amorphous SiO<sub>2</sub> surface with 4.1 OH groups per nm², band of the symmetric N-C stretch of CH3 bonded to N (2 modes per cell) at the reacting site before the step O-H* + O-Hf(C5H5)(NMe2)2* → (O)2Hf(C5H5)(NMe2)* + HNMe2 (earlier: HfCp(NMe2)3 binds at O-H and loses NMe2 as HNMe2), 1.5 nm² cell by DFT-PBEsol (remark: such values missed their lab check in r2SCAN+rVV10; one small patch, and a learned potential made the glass) → harmonic wavenumber (intensity-weighted mean) 941 cm-1